Crystal	Space group	Case	Theory	Remark	Result
tetragonal CdGeS4Tl2	I-42m	-	PET-MAD-S 1.6 (machine-learned potential)	-	lowest zone-center optical phonon frequency (negative if imaginary) 15.71 cm-1
cubic F6PbTi	Fm-3m	lattice fixed to that of CaTiF6	PET-MAD-S 1.6 (machine-learned potential)	-	lowest zone-center optical phonon frequency (negative if imaginary) -135.7 cm-1
Pb2SSe	I41/amd	-	r2SCAN	-	lowest zone-center optical phonon frequency (negative if imaginary) -29.36 cm-1
tetragonal Ni2Si2Zr	I4/mmm	+2.4% (001) biaxial strain, out-of-plane dimension fixed	PBEsol	-	lowest zone-center optical phonon frequency (negative if imaginary) 150.0 cm-1
kotulskite (PdTe)	P63/mmc	-	HSE12	-	lowest zone-center optical phonon frequency (negative if imaginary) 77.89 cm-1
tetragonal AlTa2	I4/mmm	-	HSEsol	-	lowest zone-center optical phonon frequency (negative if imaginary) 143.7 cm-1
rhombohedral ordered Ga0.4Al0.6P0.4Sb0.6	R3m	-	PBEsol	-	lowest zone-center optical phonon frequency (negative if imaginary) 34.98 cm-1; orientation-averaged phonon thermal conductivity at 300 K 18.89 W m⁻¹ K⁻¹; in-plane (⊥ c) lattice thermal conductivity at 300 K 21.77 W m⁻¹ K⁻¹; isotopically pure lattice thermal conductivity κ_pure at 300 K, averaged over x, y and z 19.18 W m⁻¹ K⁻¹
tetragonal Bi2BrSe4Tm	P4/mmm	-	MACE-MPA-0 (machine-learned potential)	-	lowest zone-center optical phonon frequency (negative if imaginary) -50.78 cm-1
chalcopyrite BCuSe2	-	biaxial ε∥ = -4.5%, (100) plane	PBEsol	-	lowest zone-center optical phonon frequency (negative if imaginary) 52.41 cm-1
rhombohedral ordered Ga0.4Al0.6P	R3m	-	PBEsol	-	lowest zone-center optical phonon frequency (negative if imaginary) 63.82 cm-1; mean electronic dielectric constant ε∞ 9.187; orientationally averaged refractive index in the long-wavelength limit 3.031; birefringence (ne − no) -0.021
C3H12GaN	R3m	-	rVV10	doubtful: two programs disagree under rVV10	lowest zone-center optical phonon frequency (negative if imaginary) -71.05 cm-1
cubic ordered Mg0.75Zn0.25Te	P-43m	+4.5% (111) biaxial strain, out-of-plane dimension fixed	PBEsol	-	lowest zone-center optical phonon frequency (negative if imaginary) 59.50 cm-1; mean electronic dielectric constant ε∞ 6.428; orientationally averaged refractive index in the long-wavelength limit 2.535